When L12 AuCu₃ ((001) in-plane biaxial strain of +1.6%) is calculated with PBEsol, the D(E) averaged from about 0.2 eV below to about 0.2 eV above E_F is 0.283 states/eV per atom, the strain energy per atom is 2.254 meV/atom and the mean in-plane normal stress in the tension-positive convention is 1.901 GPa.
When post-perovskite CaRhO₃ is calculated with r²SCAN, the net spin moment is 0.20 μB/atom.